First-principles data

Within r2SCAN+rVV10, orthorhombic Be2 Cd1 Se3 (#36) is found to have a theoretical density of 5.04 g cm⁻³, an energy relative to the most stable decomposition products of 19 meV atom⁻¹ and a cohesive energy E_c of 3.71 eV/atom. orthorhombic Hg1 Mg2 Te3 (#44) (temperature: 300) was studied in r²SCAN, where its r2SCAN Boltzmann-transport lattice thermal conductivity κ_l along the best-conducting direction at room temperature equals 2.28 W/m·K, its mean κ_lat at room temperature with no phonon–isotope scattering (r2SCAN phonon BTE) equals 1.93 W/m·K, its Γ_4ph/Γ_total of heat-carrying phonons at room temperature (r2SCAN, BTE) equals 27.0 %, its phonon mean free path at 50% cumulative lattice thermal conductivity at room temperature (BTE, r2SCAN) equals 101.0 nm, its aa component of the lattice thermal conductivity tensor at room temperature (BTE with r2SCAN force constants) equals 1.66 W/m·K and its κ_L along b at room temperature (r2SCAN, phonon BTE) equals 2.28 W/m·K.